Simulation summary

AgZn2AlSe4 (space group I-42m) | an optimally tuned hybrid (PBE-based, with a spin-orbit correction) | min. direct gap minus Eg (optimally tuned hybrid DFT) 0.00 eV
KAlTe2 (space group I4/mcm, no. 140) | an optimally tuned hybrid (PBE-based, with a spin-orbit correction) | min. direct gap minus Eg (optimally tuned hybrid DFT) 0.28 eV
AgMg2AlSe4 (space group Pmn21, no. 31) | an optimally tuned hybrid (PBE-based, with a spin-orbit correction) | min. direct gap minus Eg (optimally tuned hybrid DFT) 0.00 eV
LaGeBO5 (space group P3121) | an optimally tuned hybrid (PBE-based, with a spin-orbit correction) | min. direct gap minus Eg (optimally tuned hybrid DFT) 0.00 eV
Ca2PN3 (space group Cmce, no. 64) | an optimally tuned hybrid (PBE-based) | min. direct gap minus Eg (optimally tuned hybrid DFT) 0.04 eV | tuned short-range Fock exchange fraction α 23.6 % | spread Ω of the Wannier function used in the optimal tuning 1.95 Å²
orthorhombic bismuth fluoride | an optimally tuned hybrid (PBE-based, with a spin-orbit correction) | min. direct gap minus Eg (optimally tuned hybrid DFT) 0.02 eV
BiVO4 (BVO) (space group Pbcn, no. 60) | an optimally tuned hybrid (PBE-based, with a spin-orbit correction) | min. direct gap minus Eg (optimally tuned hybrid DFT) 0.00 eV
AgCu2PS4 (space group Pmn21, no. 31) | an optimally tuned hybrid (PBE-based, with a spin-orbit correction) | min. direct gap minus Eg (optimally tuned hybrid DFT) 0.17 eV
SrMgAsF (space group P4/nmm, no. 129) | an optimally tuned hybrid (PBE-based, with a spin-orbit correction) | min. direct gap minus Eg (optimally tuned hybrid DFT) 0.00 eV
SiTeS (space group P21/c, no. 14) | an optimally tuned hybrid (PBE-based, with a spin-orbit correction) | min. direct gap minus Eg (optimally tuned hybrid DFT) 0.09 eV
β-zinc pyrovanadate | an optimally tuned hybrid (PBE-based, with a spin-orbit correction) | min. direct gap minus Eg (optimally tuned hybrid DFT) 0.23 eV
Bi3TaO7 (space group P-1, no. 2) | an optimally tuned hybrid (PBE-based, with a spin-orbit correction) | min. direct gap minus Eg (optimally tuned hybrid DFT) 0.08 eV
CaB2C2 (space group I4/mcm, no. 140) | an optimally tuned hybrid (PBE-based) | min. direct gap minus Eg (optimally tuned hybrid DFT) 0.58 eV | tuned short-range Fock exchange fraction α 17.6 % | spread Ω of the Wannier function used in the optimal tuning 3.04 Å²
Ag2GeS3 (space group Cmc21) | an optimally tuned hybrid (PBE-based, with a spin-orbit correction) | min. direct gap minus Eg (optimally tuned hybrid DFT) 0.16 eV
VBO4 (space group I-4, no. 82) | an optimally tuned hybrid (PBE-based) | min. direct gap minus Eg (optimally tuned hybrid DFT) 0.00 eV | tuned short-range Fock exchange fraction α 23.6 % | spread Ω of the Wannier function used in the optimal tuning 1.95 Å²
SrGe7N10 (space group Pc) | an optimally tuned hybrid (PBE-based, with a spin-orbit correction) | min. direct gap minus Eg (optimally tuned hybrid DFT) 0.13 eV
Sc4Ti3SnO14 (space group R-3m) | an optimally tuned hybrid (PBE-based, with a spin-orbit correction) | min. direct gap minus Eg (optimally tuned hybrid DFT) 0.00 eV
MgAl2O4 (magnesium aluminum oxide) (space group P21/c, no. 14) | an optimally tuned hybrid (PBE-based) | min. direct gap minus Eg (optimally tuned hybrid DFT) 0.09 eV | tuned short-range Fock exchange fraction α 36.9 % | spread Ω of the Wannier function used in the optimal tuning 0.86 Å²
Ca2Ti3O8 (space group C2/m) | an optimally tuned hybrid (PBE-based) | min. direct gap minus Eg (optimally tuned hybrid DFT) 0.22 eV | tuned short-range Fock exchange fraction α 23.6 % | spread Ω of the Wannier function used in the optimal tuning 1.12 Å²
InGeSe3 (space group P-31m, no. 162) | an optimally tuned hybrid (PBE-based, with a spin-orbit correction) | min. direct gap minus Eg (optimally tuned hybrid DFT) 0.41 eV
tetragonal yttrium lithium fluoride | an optimally tuned hybrid (PBE-based, with a spin-orbit correction) | min. direct gap minus Eg (optimally tuned hybrid DFT) 0.00 eV
YTa3O9 (space group P21/m, no. 11) | an optimally tuned hybrid (PBE-based, with a spin-orbit correction) | min. direct gap minus Eg (optimally tuned hybrid DFT) 0.15 eV
stannite CuZn2GaS4 | an optimally tuned hybrid (PBE-based, with a spin-orbit correction) | min. direct gap minus Eg (optimally tuned hybrid DFT) 0.00 eV
BaCu2O2 (space group I41/amd, no. 141) | an optimally tuned hybrid (PBE-based, with a spin-orbit correction) | min. direct gap minus Eg (optimally tuned hybrid DFT) 0.00 eV
KGe2N3 (space group Cmc21, no. 36) | an optimally tuned hybrid (PBE-based, with a spin-orbit correction) | min. direct gap minus Eg (optimally tuned hybrid DFT) 0.00 eV
cubic boron arsenide (space group F-43m, no. 216) | an optimally tuned hybrid (PBE-based, with a spin-orbit correction) | min. direct gap minus Eg (optimally tuned hybrid DFT) 2.12 eV
BaGe4O9 (barium tetragermanate) (space group P321, no. 150) | an optimally tuned hybrid (PBE-based, with a spin-orbit correction) | min. direct gap minus Eg (optimally tuned hybrid DFT) 0.00 eV
vacancy-ordered double perovskite cesium tin(IV) bromide | an optimally tuned hybrid (PBE-based, with a spin-orbit correction) | min. direct gap minus Eg (optimally tuned hybrid DFT) 0.00 eV
AgZn3InS5 (space group P1, no. 1) | an optimally tuned hybrid (PBE-based, with a spin-orbit correction) | min. direct gap minus Eg (optimally tuned hybrid DFT) 0.00 eV
GaSiTe (space group R-3m, no. 166) | an optimally tuned hybrid (PBE-based, with a spin-orbit correction) | min. direct gap minus Eg (optimally tuned hybrid DFT) 0.34 eV
Tl4V2O7 (space group P-3m1) | an optimally tuned hybrid (PBE-based, with a spin-orbit correction) | min. direct gap minus Eg (optimally tuned hybrid DFT) 0.00 eV
BiCd2AlO6 (space group P21/c, no. 14) | an optimally tuned hybrid (PBE-based, with a spin-orbit correction) | min. direct gap minus Eg (optimally tuned hybrid DFT) 0.00 eV